Computed values

cubic Rb₄ClBr₃ [Pm-3m] was studied in PET-MAD-S 1.6 (machine-learned potential), where its lowest zone-center optical phonon frequency (negative if imaginary) equals 34.30 cm-1.
Within PBEsol, monoclinic BiLaNa₂Te₄ [P2/m] is found to have a conduction-band effective mass of 0.23 mₑ.
Within SOGGA11, hexagonal MoV₃N₄ [P-6m2] is found to have a density of electronic states g(E) within roughly 0.2 eV on either side of the Fermi level of 0.345 states/eV per atom.
orthorhombic bismuth metasilicate (Bi₂SiO₅) [Cmc2₁] ((100) in-plane biaxial strain of -1%) was studied in MACE-MPA-0 (machine-learned potential), where its E(ε) − E(0) equals 1.300 meV atom⁻¹ and its average in-plane stress (tensile positive) equals -1.444 GPa.
monoclinic SnPb₂Se₃ [P2₁/m] was studied in PBEsol, where its volume per atom equals 27.7 A^3/atom.
Within r2SCAN, monoclinic Ga₃AlLa₄ [Cm] is found to have a d_min(Ga–first shell) of 2.618 angstrom and a longest Ga bond length in the first coordination shell of 2.637 angstrom.
Within SCAN+rVV10, rhombohedral Al₂Ga₃P₂Sb₃ [R3m] is found to have a volume per atom of 25.0 A^3/atom.
Within PBEsol, tetragonal SnLi₂MgTe₄ [I-4] (under an applied pressure of 1 GPa) (remark: without LO-TO splitting) is found to have an ω_max(Γ) of 355 cm-1.
rhombohedral Cd₂SrTeO₆ [R-3] was studied in r2SCAN, where its E_form equals -1.69 eV atom⁻¹.
monoclinic La₃SbBiAs [C2/c] (under an applied pressure of 2 GPa) was studied in HSE06, where its volume per atom equals 32.5 A^3/atom.
tetragonal AuFeBa₂N [P4/mmm] was studied in r2SCAN (remark: without LO-TO splitting), where its ω_max(Γ) equals 543 cm-1.
alpha-LaS2 [P21/c] was studied in r2SCANh, where its theoretical E_g equals 1.42 eV.
orthorhombic Ti₄NbZr₃Ge₄ [Amm2] was studied in PBEsol, where its longitudinal acoustic velocity (polycrystalline average) equals 5.873 km/s, its transverse sound velocity v_t of the polycrystalline aggregate equals 3.179 km/s and its elastic Debye temperature θ_D equals 409.7 K.
Within PBE0, monoclinic AgYCaSrSe₄ [P2/m] ((001) in-plane biaxial strain of -1.6%) is found to have a theoretical E_g of 2.41 eV.
Sr2AlFeO6 [Fm-3m] was studied in PET-OMat-S (machine-learned potential) (remark: not the ground state), where its volume per atom equals 11.6 A^3/atom.
Ag2SCl6 [C2/m] was studied in r2SCAN, where its lowest zone-center optical phonon frequency (negative if imaginary) equals -25.77 cm-1.
Within r2SCAN, NiCuSn4 [P4/mmm] is found to have a unit cell dimension a of 4.458 angstrom, a cell length c of 6.368 angstrom, a ρ_calc of 7.834 g/cm^3, an average nearest-neighbor distance of 2.724 angstrom and an average bond length from Cu to its 8 closest atoms of 2.762 angstrom.
orthorhombic SnGaInLa [Pmmm] was studied in PBEsol, where its volume per atom equals 24.6 A^3/atom.
orthorhombic AuAlBa₂ [Amm2] (constrained to the Ba₂MgAu lattice) was studied in HSE06, where its density of electronic states g(E) within roughly 0.2 eV on either side of the Fermi level equals 0.755 states/eV per atom and its mean Fermi velocity ⟨v_F⟩ equals 3.294 10⁵ m/s.
Within MACE-MPA-0 (machine-learned potential), tetragonal Sn₂ZrHfS₈ [I-4m2] is found to have a volume per atom of 23.7 A^3/atom.
Within BEEF-vdW, tetragonal Au₃Ti₂ [P4/nmm] is found to have a density of electronic states g(E) within roughly 0.2 eV on either side of the Fermi level of 0.587 states/eV per atom, a spin polarisation in the vicinity of the Fermi level of 19.15 % and a maximum site-projected spin moment of 0.398 μB.
orthorhombic Pt₂Nb [Immm] ((001) in-plane biaxial strain of -0.8%) was studied in HSE06, where its density of electronic states g(E) within roughly 0.2 eV on either side of the Fermi level equals 0.392 states/eV per atom, its mean Fermi velocity ⟨v_F⟩ equals 8.281 10⁵ m/s, its E(ε) − E(0) equals 3.217 meV atom⁻¹ and its average in-plane stress (tensile positive) equals -4.235 GPa.
Within SevenNet-0 (machine-learned potential), cubic SnAuCu [F-43m] is found to have an E_form of -0.01 eV atom⁻¹.
Within r2SCAN, orthorhombic Li₂RbCsBr₂Cl₂ [Amm2] (remark: doubtful) is found to have a directional harmonic mean hole mass ⟨1/m_h*⟩⁻¹ of 2.393 mₑ.
Within BEEF-vdW, monoclinic GaSb₃Se₃Te₃ [Pm] is found to have a volume per atom of 31.2 A^3/atom.
Within vdW-DF-C09, trigonal Al₈YSc₃ [P3m1] (remark: doubtful: it includes the strain energy of another functional's geometry) is found to have an E_form of -0.51 eV atom⁻¹.
tetragonal ZnCuAgGeTe₄ [I-4] ((001) in-plane biaxial strain of -1.5%) was studied in r2SCAN, where its volume per atom equals 28.5 A^3/atom.
Within DD-r2SCANH, Rh2O3(II)-type gallium(III) oxide ((100) in-plane biaxial strain of -1%) is found to have a theoretical lowest direct band-gap energy E_dir of 5.702 eV. In experiments on unstrained Ga2O3 (β, C2/m), the smallest direct gap is 4.9 eV (ARPES).
monoclinic InSb₃Se₃Te₃ [Pm] was studied in LDA (remark: without LO-TO splitting), where its ω_max(Γ) equals 185 cm-1.
Within LDA, tetragonal GaMnHf [I4mm] is found to have a bulk modulus B_0 of 173 GPa.
CsAlBiH [P3m1] was studied in r2SCAN (remark: doubtful), where its static relative permittivity equals 11.2.
monoclinic SnZnBa [C2/m] was studied in PET-OMat-S (machine-learned potential), where its E_form equals -0.48 eV atom⁻¹.